r2SCAN run on amorphous form of InGaZnO₄, O atom (bonded to 1 In, 1 Ga and 1 Zn; 2.53 Å from the defect) at interstitial H (charge -1; as a hydroxyl; nearest metals Ga at 2.4 Å, Ga at 2.4 Å, Zn at 2.6 Å, Zn at 3.1 Å and Zn at 3.1 Å) (remark: not checked against measurements; a learned potential made the glass; metals trap two of the electrons, and in HSE06 such forms are almost never as stable as charge +1; includes a lasting rearrangement of the glass; without the cell's charged background, about 0.2 eV higher per unit of positive charge; with the core hole its sign may differ) finished: initial-state O 1s core-level binding energy shift relative to the O average in the defect-free film = -0.73 eV, O 1s binding energy shift in the initial-state approximation, relative to the same atom without the defect = -0.46 eV